formula	space group	system	method	remark	result
rhombohedral MgSc<sub>2</sub>HfO<sub>6</sub>	R-3	-	LDA	-	calculated lowest direct bandgap 4.760 eV
orthorhombic InGa<sub>2</sub>AlAs<sub>4</sub>	Amm2	-	PET-MAD-S 1.6 (machine-learned potential)	-	largest normal-mode wavenumber at the simulation cell's Brillouin-zone center 347.7 cm^-1
rhombohedral CaIn<sub>2</sub>SnO<sub>6</sub>	R3	-	LDA	-	V/N 12.8 A^3/atom
orthorhombic HfTiC	Fmmm	-	r²SCAN	-	V/N 13.1 A^3/atom
cubic ScTiMn<sub>4</sub>	F-43m	-	GGA-PBEsol	without LO-TO splitting	highest phonon wavenumber at q = 0 (without LO–TO splitting) 370 cm^-1
tetragonal MoRhCu<sub>2</sub>	P4/mmm	-	LDA	-	DOS within ~0.2 eV of E<sub>F</sub> 1.216 states/eV per atom; ⟨v<sub>F</sub>⟩ 2.936 10⁵ m/s
As1 Br4 Cd4 Sb3	Cm	-	HSE06+D3(BJ)	doubtful: it includes the strain energy of another functional's geometry	mixing energy relative to CdSbBr and CdAsBr in the P21/m structure -1.950 meV per atom
MnRu4Ga3	R-3m	on the lattice of MnCo4Ga3	HSE03	-	net magnetic moment μ 0.29 Bohr magnetons per atom
Ag2Cu3	C2/m	-	MACE-MPA-0 (machine-learned potential)	-	frequency of the lowest Γ-point optical mode (negative values denote imaginary frequencies) 97.80 cm^-1
hexagonal Ga<sub>2</sub>C	P6<sub>3</sub>/mmc	-	optB88-vdW	-	heat of formation 0.49 eV per atom
monoclinic KTlIn<sub>2</sub>Cl<sub>4</sub>	P2/m	in the RbTlIn<sub>2</sub>Cl<sub>4</sub> lattice	evGW0@r2SCAN	-	calculated lowest direct bandgap 3.791 eV
monoclinic Sr<sub>2</sub>N<sub>2</sub>Cl	C2/c	-	GGA-PBEsol	-	V/N 19.2 A^3/atom